First-principles data

compound; space group; case; functional; remark; lowest optical phonon frequency at Γ (imaginary shown as negative) [cm⁻¹]
ScInO3; Pm-3m; -; revPBE; -; -277.2
GeSi3; R3m, No. 160; under 1.5 GPa; optB86b-vdW; -; 89.62
defect chalcopyrite ZnIn2Se4; -; under biaxial strain of +0.75% in the (001) plane; PBEsol; -; 65.20
SnC5Si2; P3m1, No. 156; -; GFN1-xTB (tight binding); -; 70.59
indium lithium oxide (In3Li5O4); C2/m, No. 12; -; MACE-MPA-0 (machine-learned potential); doubtful: it relaxed to a cell whose proportions differ from the given one's by over 8%; -229.8
intermetallic GaAl3; Cmmm, No. 65; -; PET-OMat-S (machine-learned potential); -; 75.81
In2GaN2As; Imm2; -; PET-OMAD-S+D3(BJ) (machine-learned potential); -; 82.26
Si3Ge2Sn; P3m1, No. 156; under biaxial strain of +1% in the (0001) plane; PBEsol; -; 53.66